| compound | symmetry | case | theory | remark | E_surf [J/m^2] |
|---|---|---|---|---|---|
| KTaTeO6 (100) | Imma | - | r2SCAN meta-GGA | - | 1.15 |
| InSn2Se2Br | P21/m | (101) surface | r²SCAN+rVV10 | - | 0.30 |
| β-divanadium nitride (10-10) | - | - | r2SCAN meta-GGA | - | 3.02 |
| Ta2MoS6 | P63/mcm | (0001) surface | r2SCAN meta-GGA | - | 0.04 |
| Ni5Pd7 (40-3) | C2/m | - | r2SCAN meta-GGA | - | 1.59 |
| Rh2FeGa (111) | Fm-3m | - | r2SCAN meta-GGA | - | 2.21 |
| GaTh2N2 (112) | P4/nmm | - | DFT-LDA | - | 1.31 |
| Ba2Ga (210) | Pnma | - | r²SCAN+rVV10 | - | 0.53 |
| MgZnSe2 | Pna21 | (010) surface | r²SCAN+rVV10 | - | 0.54 |
| half-Heusler ZrPtSn (100) | - | - | r²SCAN+rVV10 | - | 2.18 |
| Y2AcSe4 (001) | Cmcm | - | r2SCAN meta-GGA | - | 0.62 |
| CsLaTi2O6 (100) | Pm-3m | - | r²SCAN+rVV10 | may be polar | 0.81 |